Computed values

## hexagonal Sc₂As (scandium arsenide) (P6̄2m, #189)
GAM results
average DOS within approximately ±0.4 eV of the Fermi level: 1.013 states/eV per atom

## hexagonal intermetallic Ba₄PdCuZn₂ (P6̄m2, #187)
hybrid DFT (HSE06) results
average DOS within approximately ±0.4 eV of the Fermi level: 0.718 states/eV per atom

## rhombohedral Zr₃NbC₂N₂ (R3̄m, #166), point defect Mo_Nb, site fraction 1/4
DFT (r2SCAN) results
average DOS within approximately ±0.4 eV of the Fermi level: 0.302 states/eV per atom

## Pt2InS3 (P-3m1), Cd substituting for In, 25% Cd
DFT (PBEsol) results
average DOS within approximately ±0.4 eV of the Fermi level: 0.250 states/eV per atom

## trigonal ordered Ta₀.₅Nb₀.₅N (P3̄m1, #164), point defect V_Ta (q = 0), periodic cell with 36 atoms
DFT (r2SCAN) results
average DOS within approximately ±0.4 eV of the Fermi level: 0.325 states/eV per atom

## trigonal HfNb₂Mo₃N₆ (hafnium niobium molybdenum nitride) (P312, #149), point defect W_Nb (site 2 of 2), site fraction 1/6
hybrid DFT (HSE06) results
average DOS within approximately ±0.4 eV of the Fermi level: 0.323 states/eV per atom

## Hf2RuZn (P4/mmm)
DFT-LDA results
average DOS within approximately ±0.4 eV of the Fermi level: 0.499 states/eV per atom

## C15 TiCo₂, point defect Ga_Co, doped with 6.25% gallium
DFT-LDA results
average DOS within approximately ±0.4 eV of the Fermi level: 1.404 states/eV per atom

## 2Ha-TaSe₂, point defect Gd_Ta, site fraction 1/8
HSE06+D3(BJ) results
average DOS within approximately ±0.4 eV of the Fermi level: 0.214 states/eV per atom
degree of spin polarisation around EF: -15.21 %
total spin magnetic moment of the cell: 5.024 Bohr magnetons
maximum site-projected spin moment: 7.046 Bohr magnetons

## CsCl-type SmRh
DFT-LDA results
average DOS within approximately ±0.4 eV of the Fermi level: 4.292 states/eV per atom
degree of spin polarisation around EF: 87.73 %
maximum site-projected spin moment: 5.443 Bohr magnetons

## tetragonal Ca₄Al₂N (calcium aluminum nitride) (I4₁/amd, #141)
OFR2 results
average DOS within approximately ±0.4 eV of the Fermi level: 0.361 states/eV per atom

## trigonal intermetallic Co₂AuCu₃Sn₆ (P312, #149), point defect Fe_Co (next to 2 Cu and 6 Sn), site fraction 1/6
DFT (PBEsol) results
average DOS within approximately ±0.4 eV of the Fermi level: 0.539 states/eV per atom
degree of spin polarisation around EF: -5.86 %
total spin magnetic moment of the cell: 1.121 Bohr magnetons
maximum site-projected spin moment: 1.306 Bohr magnetons

## cubic intermetallic MgPtZn (F4̄3m, #216)
HISS results
remark: doubtful
average DOS within approximately ±0.4 eV of the Fermi level: 0.300 states/eV per atom

## AuCuIn (I4mm), Sn substituting for In, 20% Sn
hybrid DFT (HSE06) results
average DOS within approximately ±0.4 eV of the Fermi level: 0.245 states/eV per atom

## monoclinic In₄GaAlSb₆ (indium gallium aluminum antimonide) (C2, #5), point defect Sn_In (site 1 of 4), doped with 25% tin
rev-vdW-DF2 results
average DOS within approximately ±0.4 eV of the Fermi level: 0.420 states/eV per atom

## B2 MnPd (Pm3̄m, #221), point defect Sn_Pd, site fraction 1/16
MS0 results
remark: not the ground state
average DOS within approximately ±0.4 eV of the Fermi level: 0.433 states/eV per atom
degree of spin polarisation around EF: -25.42 %
total spin magnetic moment of the cell: 73.04 Bohr magnetons
maximum site-projected spin moment: 4.185 Bohr magnetons

## L12 TiAl₃, point defect Sn_Ti, site fraction 1/8
hybrid DFT (HSE06) results
average DOS within approximately ±0.4 eV of the Fermi level: 0.438 states/eV per atom

## Y4Pd3Ge (Pmm2), neutral H interstitial, 32-atom cell
HISS results
average DOS within approximately ±0.4 eV of the Fermi level: 0.487 states/eV per atom

## Ag3In4Sn (P3m1), Cd substituting for In (next to 3 Ag and 9 In), 1 in 16
TASK results
remark: doubtful
average DOS within approximately ±0.4 eV of the Fermi level: 0.323 states/eV per atom

## cubic intermetallic TiNbMo₂ (Fm3̄m, #225), point defect V_Mo (q = 0), periodic cell with 32 atoms
MS-PBEl results
average DOS within approximately ±0.4 eV of the Fermi level: 1.173 states/eV per atom

## monoclinic MoAs₂ (molybdenum arsenide) (C2/m, #12)
DFT (r2SCAN) results
average DOS within approximately ±0.4 eV of the Fermi level: 0.362 states/eV per atom

## SnSi3 (Pm)
DFT-LDA results
average DOS within approximately ±0.4 eV of the Fermi level: 0.122 states/eV per atom

## trigonal ZrPdAs (zirconium palladium arsenide) (P31m, #157)
vdW-DF3-opt2 results
average DOS within approximately ±0.4 eV of the Fermi level: 0.599 states/eV per atom

## rhombohedral intermetallic CaMg₂Pt₉ (R3̄m, #166)
DFT (r2SCAN) results
average DOS within approximately ±0.4 eV of the Fermi level: 0.581 states/eV per atom